According to LC-ωPBE-D3(BJ)/SMD//B3LYP-D4, the Si–Si bond-breaking reaction in H2O solution between the OH⁻ anion and a corner SiH-Si unit of the H-saturated Si10 cage representing a silicon (111) facet (associative pathway, 3 additional explicit waters, etchant concentration 1 mol/L) (remark: this method missed its lab check; no saddle was found, so a constrained structure stands in for it; in ωB97M-V/SMD it lies below a neighboring minimum, so is no barrier from that side) has a Gibbs energy of the second transition state relative to the separated reactants (Si-Si breaks, 25 °C) of 46.1 kJ/mol.
At the harmonic transition-state theory on rev-vdW-DF2 level, Al(C2H5)3* → Al(C2H5)2* + C2H5* on Al/Ir-terminated IrAl(110) with 15.6 Ir/nm² preadsorbed (periodic surface cell of 1.02 square nanometres) (remark: this method missed its lab check on clean surfaces' barriers; no saddle, as the path falls straight to the products; may be too fast, as any rise to the separated fragments isn't counted) shows a log10 of the reaction probability per collision from the gas (300 °C) of 0.0.
At the HSE level, an O vacancy next to Nb incorporated on the Hf sublattice in baddeleyite-type hafnium(IV) oxide (charge +2, spin 1/2, on the O site with 3 Hf at a mean 2.08 Å, about C1 symmetry, nucleus: O with 1 Nb at 1.97 Å and 2 Hf at 2.12 to 2.17 Å, 1.97 Å from the atom with the most spin) shows a principal ¹⁷O hyperfine value (smallest in size) of 7.68 MHz, a principal ¹⁷O hyperfine value (middle in size) of 9.38 MHz, a principal ¹⁷O hyperfine value (largest in size) of -9.44 MHz and a core-polarization part of the isotropic ¹⁷O hyperfine coupling of 1.95 MHz.
At the DD-r2SCAN + one-dimensional multiphonon theory with HSE06 coupling level, Ru on Ga's site in CuAu-I ordered InGaAs2 (P-4m2) (net spin 0 μB at charge +1 and 1 μB at charge 0) (remark: other routes probably dominate; such values missed their lab check badly, and real capture can be far faster) shows a direct multiphonon capture cross-section at 300 K (electron capture at charge +1) of 8.5e-17 cm².
According to r2SCAN+rVV10//rev-vdW-DF2, adsorbed chlorine atoms on the Al-terminated D0₂₃-ZrAl3(110) surface (periodic surface cell of 1.47 square nanometres) (remark: not checked against measurements) has a mean formation energy per adsorbate (0.7 per nm², against Cl2(g)) of -2.87 eV, a mean formation energy per adsorbate (2.7 per nm², against Cl2(g)) of -2.76 eV, a mean formation energy per adsorbate (4.1 per nm², against Cl2(g)) of -2.63 eV, a mean formation energy per adsorbate (5.4 per nm², against Cl2(g)) of -2.57 eV, a mean formation energy per adsorbate (6.8 per nm², against Cl2(g)) of -2.54 eV and a mean formation energy per adsorbate (8.2 per nm², against Cl2(g)) of -2.48 eV.
According to r²SCAN, Cd on Ti's site in TiC (Fm-3m) (remark: not checked against measurements) has a solution energy (against bulk Cd and bulk Ti) of 7.96 eV.
At the HSE06 ΔSCF level, an O atom (bonded to 2 Si at 1.63 to 1.66 Å with an angle of 142°; 3.4 Å from the defect's centre; 1.0 Å into the amorphous SiO2 from the Si0.5Ge0.5/SiO2 interface at the channel's upper face) at a Si dangling bond (backed by two Si and one Ge) (charge 0; spin moment 1 μB; 0.6 Å into the Si0.5Ge0.5 from the Si0.5Ge0.5/SiO2 interface at the channel's upper face) in a stack of HfO2/SiO2 on Si0.5Ge0.5(001) strained to Si (remark: atoms' shifts narrowly missed their lab check; one small model of the interface; the alloy is an ordered stand-in; the mean of any spin-split line) shows a core-level O 1s binding-energy shift (relative to the same atom without the defect) of -0.03 eV.
At the r2SCAN on r2SCAN+rVV10 geometries level, 2H-stacked WSe2 (P63/mmc) in which phosphorus substitutes for 2.08% of the selenium atoms (impurity density 6.7×10²⁰ cm⁻³) (bulk layered material, ordered neutral dopants, lattice constants fixed at pristine r2SCAN+rVV10 values, SOC neglected) (remark: not checked against measurements) shows an energy of the conduction valley at 0.25 of the way from K to H relative to the band edge (undoped host) of 0.255 eV, a change on doping in the energy of the conduction valley at 0.25 of the way from K to H relative to the band edge of -0.025 eV, a depth of the valence valley at K below the valence band edge (undoped host) of 0.225 eV and a change on doping in the depth of the valence valley at K below the valence band edge of 0.048 eV.
At the optB88-vdW//rev-vdW-DF2 level, Si2H6* dissociation to 2 SiH3* on Ir(111) pre-covered with 7.8 Cl atoms/nm² (periodic surface cell of 1.03 square nanometres) (remark: not checked against measurements; the layer rearranges into a higher form than its reference, and a lower one may exist; a pose with a barely broken bond is lower; an adsorbed state may be short-lived; it may split as it lands; a bond is so stretched that an adsorbate may be little more than its pieces; the search may have missed a lower arrangement of the layer) shows a reaction energy (each species adsorbed separately) of -1.92 eV.
According to r2SCAN on r2SCAN+rVV10 geometries, a surface Si atom (bonded to 4 N; 0.6 Å below the adsorbate-free surface's top heavy atom; one of 3 alike) beside intact adsorbed SiMe3(NMe2) on bare β-Si3N4(10-10) (coverage 0.76 per nm²) (remark: a bond of the surface opens) has a Bader charge of Si (ground state) of 2.98 e, a Bader charge of Si (with the core hole, counting its charge) of 2.78 e and a range of the initial-state Si 2p3/2 shifts over the like atoms (highest less lowest) of 0.23 eV.
According to harmonic transition-state theory on r2SCAN+rVV10//rev-vdW-DF2, the reaction MoHCp2* → MoCp2* + H* on Si-terminated Mo5Si3(110) (remark: the same calculation in rev-vdW-DF2 missed its lab check on barriers) has a log10 of the forward rate constant in s⁻¹ (200 °C) of 7.0, a log10 of the forward rate constant in s⁻¹ (300 °C) of 8.1, a log10 of the forward rate constant in s⁻¹ (400 °C) of 8.9 and a log10 of the backward rate constant in s⁻¹ (300 °C, per site at unit coverages) of 2.9.
At the harmonic transition-state theory on RPBE//rev-vdW-DF2 level, the conversion of adsorbed CNC(CH3)NC and adsorbed oxygen into adsorbed CNC(CH2)NC and adsorbed OH on Ni(111) shows a log10 of the forward rate constant in s⁻¹ (200 °C, per site at unit coverages) of -4.2, a log10 of the forward rate constant in s⁻¹ (300 °C, per site at unit coverages) of -1.4, a log10 of the forward rate constant in s⁻¹ (400 °C, per site at unit coverages) of 0.7 and a log10 of the backward rate constant in s⁻¹ (300 °C, per site at unit coverages) of 6.5.
At the rev-vdW-DF2//r2SCAN+rVV10 level, the etch step *RuO2 + *F → RuO2F(g) (the Ru is an adatom, and takes F from the terrace) on Ru(10-10) with 9.8×10¹⁴ F/cm² on its terrace (in-plane supercell area: 0.92 nm2) (remark: not checked against measurements; its electronic state is in doubt; r2SCAN+rVV10's magnetism here may be an artefact) shows a reaction energy (to the adsorbed products, before desorption) of 0.02 eV and a reaction energy (to the adsorbed product in its lowest form found) of -0.40 eV.
According to ωB97X-D3(BJ), the protonolysis reaction Hf(NH2)F3(g) + NH3(g) → Hf(NH2)2F2(g) + HF(g) has a Hf-F distance (reacting bond in the first reactant) of 1.92 Å, a Hf-F Mayer bond order (reacting bond in the first reactant) of 0.96, a Hirshfeld charge on the Hf in the first reactant of 0.98 e, a H-N distance (reacting bond in the second reactant) of 1.01 Å and a H-N Mayer bond order (reacting bond in the second reactant) of 1.00.
According to ωB97M-V//r2SCAN+rVV10 with a CCSD(T) cluster correction, the reaction C2H4(g) → C2H4* (addition to dangling bonds; one C atom bonds to each site) at the two atoms of one dimer (bare C and bare C) on otherwise H-covered diamond(001)-2×1 (1.01 nm² simulation cell) (remark: not checked against measurements) has an adsorption energy before reaction (negative if bound) of -0.24 eV and a reaction energy (from the separated reactants to the product) of -3.11 eV.
At the HSE level, a P antisite on the In site next to N incorporated on the P sublattice in indium monophosphide (lowest-energy configuration for each charge state) shows a change in formation energy at a hydrostatic volume change of -1.5% (charge 0) of -185 meV, a change in formation energy at a hydrostatic volume change of +1.5% (charge 0) of 173 meV, a change in formation energy at -2% biaxial strain in the (001) plane in the most favourable orientation (charge 0) of -250 meV, a change in formation energy at +2% biaxial strain in the (001) plane in the most favourable orientation (charge 0) of 198 meV, a change in formation energy at -1% strain under uniaxial stress along [110] in the most favourable orientation (charge 0) of -122 meV and a change in formation energy at +1% strain under uniaxial stress along [110] in the most favourable orientation (charge 0) of -15 meV.
At the r²SCAN level, interstitial H in BN (F-43m) (charge 0, C3v symmetry, atom: the defect's H, with 1 N and 1 B as neighbours) shows a single-atom (Einstein) wavenumber (stiffest axis, with all other atoms held) of 2692 cm-1, a single-atom (Einstein) wavenumber (middle axis, with all other atoms held) of 1028 cm-1 and a single-atom (Einstein) wavenumber (softest axis, with all other atoms held) of 1027 cm-1.
At the r2SCAN+rVV10 level, zinc blende GaN co-doped with 4.17% Sr and 4.17% Zr on the cation sites (unstressed, disorder represented by a single Ga44Sr2Zr2N48 quasirandom cell) shows an effective coordination number of Ga of 4.0, a mean bond length of Ga of 1.952 Å, an effective coordination number of Zr of 4.0, a mean bond length of Zr of 2.062 Å, an effective coordination number of Sr of 4.0 and a mean bond length of Sr of 2.344 Å.
At the LAK ΔSCF on r2SCAN geometries level, the nearest metal to an H on metal at an O vacancy holding one H (charge -1; with two electrons trapped on metals) in a-InZnO (In:Zn = 1:2) (remark: not checked against measurements; a learned potential made the glass; without the cell's charged background, about 0.2 eV higher per unit of positive charge; most sites may ionize in a larger cell; some sites include a lasting rearrangement of the glass; most sites are probably less stable than at charge +1) shows a core-level Zn 2p binding-energy shift (relative to its element's mean in the defect-free film, mean over 23 sites where that is Zn) of 0.09 eV, a core-level Zn 2p binding-energy shift (relative to its element's mean in the defect-free film, lowest of 23 sites where that is Zn) of -0.36 eV, a core-level Zn 2p binding-energy shift (relative to its element's mean in the defect-free film, highest of 23 sites where that is Zn) of 0.42 eV, a core-level Zn 2p binding-energy shift (relative to its element's mean in the defect-free film, mean over the 17 sites where it's bonded to 3 O and 1 H) of 0.14 eV and a core-level Zn 2p binding-energy shift (relative to its element's mean in the defect-free film, mean over the 6 sites where it's bonded to 4 O and 1 H) of -0.07 eV.
At the RPBE//rev-vdW-DF2 level, HCO adsorbed on Rh(211) precovered with 9.4 CO per nm² (1.07 nm² cell) (remark: the same calculation in rev-vdW-DF2 missed its lab check on clean surfaces) shows a formation energy (against CH4(g), H2O(g) and H2(g)) of 2.80 eV and a change in adsorption energy from the clean surface (positive if weaker) of 0.91 eV.
According to r2SCAN molecular dynamics, one impact of a neutral 25 eV Ar atom on Si(111) carrying a monolayer of OH, one on every top Si (along the normal, aimed 0.1 Å from the highest Si atom, closest distance of the line 0.70 Å to H 2.1 Å above the top and 0.18 Å to O 1.7 Å above the top, with the slab at 0 K, depths taken from the host's highest atom, positive beneath, negative above) (remark: one trajectory, not a mean) has a depth of the projectile (at 82.7 fs) of -2.81 Å, a depth of the projectile (at 123.3 fs) of -3.08 Å, a depth of the projectile (at 164 fs) of -3.46 Å, a depth of the projectile (at 205.1 fs) of -3.95 Å and a depth of the projectile (at 245.4 fs) of -4.48 Å.
At the r2SCAN on HSE06 geometries level, a C antisite on the Si site next to B incorporated on the Si sublattice in 4H-carborundum (4H polytype, charge 0, spin 1/2, on the quasi-cubic site of Si and the quasi-cubic site of Si, about C1 symmetry, nucleus: C with 4 Si at 1.88 to 1.90 Å, 2.94 Å from the atom with the most spin) (remark: in a test radical the isotropic part was over 25% off the all-electron value) shows an isotropic ¹³C hyperfine coupling a of 17.2 MHz and an axial ¹³C hyperfine coupling b (A∥ = a + 2b) of 5.27 MHz.
At the HSE level, an interstitial H atom next to F incorporated on the O sublattice in hafnium zirconate (Pc, No. 7) (on the O sublattice with 1 Hf and 2 Zr neighbours, average bond length 2.11 Å, total magnetization 1 μB for q = -1 and 0 μB for q = -2) (remark: one charge is never the lowest (negative U); one vibration describes it poorly; the host also self-traps holes; from an extrapolated curve; such barriers missed their lab check, and real ones can be far lower) shows a Marcus capture barrier (hole capture at charge -2) of 1.53 eV.
According to LAK on r2SCAN geometries, an O atom (bonded to 3 Ga; 3.46 Å from the defect) at an O vacancy holding two H (charge +2; as one H on metal and a hydroxyl; the missing O was bonded to 2 Ga and 2 Zn; nearest metals Ga at 1.7 Å, Ga at 2.3 Å, Zn at 2.4 Å, Zn at 2.5 Å and Ga at 3.5 Å) in a-GaZnO (Ga:Zn = 2:1) (remark: such values missed their lab check; a learned potential made the glass) has a quadrupole coupling C_Q of ¹⁷O of 6.06 MHz.